r2SCAN + Landauer transport run on Σ57 (558)[1-10] symmetric tilt grain boundary in bcc W (remark: this method missed its lab check; may not be converged) finished: areal resistance = 1.20 fΩ m², average electron reflection coefficient = 50.1 %, conductance per area from the Landauer formula = 0.4174 ×10¹⁵ S/m²
rev-vdW-DF2//r2SCAN+rVV10 run on bare 2×2-reconstructed Si(111) containing adatoms and rest atoms, following hydrogen adsorption to 10.4 × 10¹⁴ cm⁻², reaction H(g) → H(surface), cell area 1.53 nm² (remark: r2SCAN+rVV10 missed its lab check on metals; a rebuilt layer, which a real surface needn't reach) finished: mean ΔE_rxn from zero up to this coverage = -3.13 eV
DFT (r2SCAN) run on ordered In0.125Al0.875N (Cm), iron at an interstitial site (Fe_i), atomically ordered alloy (remark: a lower state may be missing) finished: unpaired electron number in the q = +3 state = 1, unpaired electron number in the q = +2 state = 0.0, unpaired electron number in the q = +1 state = 3, unpaired electron number in the q = 0 state = 2, m_loc(Fe), q = +3, PAW-sphere projection = 0.98 Bohr magnetons, m_loc(Fe), q = +1, PAW-sphere projection = 2.64 Bohr magnetons
r2SCAN+rVV10 run on acetic acid adsorbed on bare α-quartz SiO2(0001), closed by siloxane bridges, molecular adsorption, coverage 0.70 nm⁻² finished: shortest hydrogen-to-acceptor distance, O-H···O, with the H from the adsorbate = 2.20 Å, largest adsorption-induced change in C-O bond length = -0.009 Å, largest adsorption-induced change in C-H bond length = 0.006 Å, largest adsorption-induced change in O-H bond length = 0.004 Å
PBE0-D3(BJ) run on gaseous Mg(acac)2(py), acac: acetylacetonato, py: pyridine finished: minimum Mg-O distance from the central atom to a ligand = 1.981 Å, longest center-to-ligand Mg-O distance = 2.014 Å, interatomic distance between the central magnesium atom and the nitrogen atom of the ligand = 2.200 Å, IAO partial charge of the central Mg atom = 1.63 e, atoms-in-molecules (AIM) charge of the central Mg atom = 1.77 e
HSE06 on r2SCAN geometries run on amorphous Ga-Zn oxide (Ga:Zn = 1:2), Ga atom (neighbours O at 1.79, 1.81, 1.85 and 1.91 Å; nearest metal Zn at 2.78 Å; 3.56 Å from the defect) at an O vacancy (charge +1; the missing O was bonded to 2 Ga and 2 Zn; nearest metals Ga at 1.7 Å, Zn at 2.4 Å, Zn at 2.7 Å, Ga at 2.9 Å and Zn at 3.3 Å) (remark: not checked against measurements; a learned potential made the glass; it may ionize in a larger cell; this method's Ga and In couplings were 30 to 70% too small in two measured radicals; the isotropic part lacks core polarization; this form is never the stable one in HSE06) finished: isotropic hyperfine parameter for ⁶⁹Ga = 27.8 MHz, ⁶⁹Ga hyperfine tensor eigenvalue closest to zero = 25.8 MHz, intermediate-magnitude principal value of the ⁶⁹Ga hyperfine tensor = 26.6 MHz, principal ⁶⁹Ga HFCC (largest in magnitude) = 30.9 MHz
transition-state theory on ωB97M(2)//PBE0-D3(BJ) run on gas-phase reaction Sn(OtBu)4 + H2O → Sn(OH)(OtBu)3 + tBuOH (remark: not checked against measurements; the barrier from the reactants' complex may be much higher) finished: log10(k′/s⁻¹), with k′ the pseudo-first-order rate constant at 100 Pa co-reactant and 200 °C = 0.4, log10(k′/s⁻¹), with k′ the pseudo-first-order rate constant at 100 Pa co-reactant and 300 °C = 0.7, log10(k′/s⁻¹), with k′ the pseudo-first-order rate constant at 100 Pa co-reactant and 400 °C = 1.0
DFT (PBEsol) run on h-BN (P63/mmc), vacancy of B next to interstitial H, at the measured lattice, charge -2, C1 symmetry (remark: the structure may be metastable in r2SCAN) finished: length of the defect's H-N bond = 1.092 Å, H···A distance (A = nearest acceptor faced by the defect H, here N) = 1.587 Å
RPBE run on cluster of 6 Al atoms on Pt(111), putative global minimum, unreacted with the surface (remark: the same calculation in r2SCAN+rVV10 missed its lab check; a larger cell may hold a lower, longer shape; rests on an intact structure that is metastable against reacting with the surface) finished: splitting energy into 4-atom + 2-atom adsorbed clusters = -0.38 eV
rev-vdW-DF2 run on CH3CH2CH2* dissociation to CH3CHCH2* + H* on the CoSi(100) surface exposing both Co and Si (remark: this method missed its lab check) finished: activation barrier relative to the adsorbed reactant = 0.69 eV
harmonic transition-state theory on r2SCAN+rVV10//rev-vdW-DF2 run on COH* dissociation to CO* + H* on the NiAl(110) surface exposing both Al and Ni (remark: the same calculation in rev-vdW-DF2 missed its lab check on barriers) finished: log10(k1/s⁻¹), forward step, T = 200 °C = 4.1, log10(k1/s⁻¹), forward step, T = 300 °C = 5.6, log10(k1/s⁻¹), forward step, T = 400 °C = 6.6, log10 of the reverse rate coefficient in s⁻¹ per surface site at 300 °C, for unit coverages of the reacting species = -6.4
B2GP-PLYP-D3(BJ)//ωB97X-D3(BJ) run on dissociative (e, 2e) ionisation of an isolated Pd(allyl) molecule into allyl⁺ and atomic palladium (remark: not checked against measurements) finished: reaction threshold energy from thermochemistry at 0 K = 9.75 eV
harmonic transition-state theory on r2SCAN+rVV10//rev-vdW-DF2 run on reaction SiOH* → OH* + Si* on Ru/Si-terminated CsCl-type RuSi(110) (remark: the same calculation in rev-vdW-DF2 missed its lab check on barriers; no saddle was found on the path) finished: log10(k1/s⁻¹), forward step, T = 200 °C = -2.0, log10(k1/s⁻¹), forward step, T = 300 °C = 0.7, log10(k1/s⁻¹), forward step, T = 400 °C = 2.6, log10 of the reverse rate coefficient in s⁻¹ per surface site at 300 °C, for unit coverages of the reacting species = 11.6
DFT (r2SCAN) run on aluminum nitride (AlN), germanium substitutional on nitrogen (Ge_N), μ_tot(q = +5) = 0 μB, μ_tot(q = +4) = 1 μB (remark: one charge is never the lowest (negative U); an unsure charge correction; such values missed their lab check) finished: Franck–Condon relaxation energy in charge state +5 after a vertical transition from charge state +4 = 1.70 eV, Franck–Condon relaxation energy in charge state +4 after a vertical transition from charge state +5 = 1.45 eV
r2SCAN on HSE06 geometries run on 4H-SiC, nitrogen-carbon pair (N_i–C_i), spin-1/2 defect in the 0 charge state, near-C1 symmetry, 4H host (remark: this charge is never the stable one) finished: total carbon spin population = 0.77 electrons, total nitrogen spin population = 0.01 electrons, total silicon spin population = 0.22 electrons
DFT (r2SCAN) run on bixbyite In2O3, chromium substitutional on indium (Cr_In), 6-fold O-coordinated In site, mean distance 2.19 Å, total magnetic moment 2 μB for q = +1 and 3 μB for q = 0, metastable configuration for q = 0 (remark: such energies were too low in their lab check) finished: E_abs for electron photoemission to the conduction band from q = 0 (vertical) = 1.28 eV
r2SCAN ΔSCF on r2SCAN+rVV10 geometries run on bare CoSi2(111), ending in a Si-Co-Si trilayer, C atom (bonded to O and 2 C, and to Si of the surface) of intact adsorbed hexafluoroacetylacetone (enol), coverage 0.91 per nm² (remark: its lab check passed, but had no case like this) finished: BE(C 1s) relative to the Fermi edge with single-line experimental calibration = 285.53 eV
RPBE//rev-vdW-DF2 run on dissociation of adsorbed cyclo[CH2CH2CH2CH2CH] into cyclo[CH2CH2CH2CHCH]* and H* on Mo(321) (remark: not checked against measurements) finished: reaction energy with each species adsorbed separately = -0.29 eV
ωB97M-V//ωB97X-D3(BJ) run on reaction SnCl2(thf)(g) + e⁻ → SnCl(thf)⁻(g, loosely bound fragments) + Cl(g), thf: tetrahydrofuran (remark: not checked against measurements) finished: reaction threshold energy from thermochemistry at 0 K = 3.18 eV
r2SCAN+rVV10 run on a single Rh adatom on Ta(110) (remark: this method missed its lab check on barriers) finished: hopping barrier along the easiest diffusion direction = 0.626 eV
scalar-relativistic CCSD(T) run on single gas-phase pair of neutral Mn and Lu atoms, lowest-lying state found, measured from the free-atom dissociation limit (remark: not checked against measurements) finished: two-body interaction energy at 1.1 Å separation = 72.07 eV, two-body interaction energy at 1.2 Å separation = 43.82 eV, two-body interaction energy at 1.3 Å separation = 26.79 eV, two-body interaction energy at 1.4 Å separation = 16.62 eV, two-body interaction energy at 1.5 Å separation = 10.78 eV, two-body interaction energy at 2 Å separation = 1.517 eV
r2SCAN+rVV10 on rescaled PBEsol geometries run on Pb (Fm-3m), ledge along [011] on the (100)-oriented surface, unreconstructed, monatomic step, from vicinal (9 -1 1), terrace width 15.7 Å (remark: rough, as it depends on the slab's thickness; such dipoles came out smaller than the few measured ones) finished: step-edge dipole p_step per unit cell along the step (positive if the work function drops) = 0.032 D
PBEsol ΔSCF on r2SCAN+rVV10 geometries run on clean Rh(111), Ti atom (bonded to 4 F, and to Rh of the surface) of intact adsorbed TiF4, adsorbed at an areal density of 1.01/nm² (remark: its lab check passed, but had no case like this; its calibration, in a metal, may not carry over; less sure for a transition metal in a compound) finished: BE(Ti 2p3/2) relative to the Fermi edge with single-line experimental calibration = 455.86 eV
PBE0-D3(BJ) run on the gas-phase reaction CH3CH2I → C2H4 + HI (remark: not checked against measurements) finished: reaction enthalpy at 298 K = 104.6 kJ mol⁻¹, ΔS at 298 K and 1 bar = 131 J/(mol K)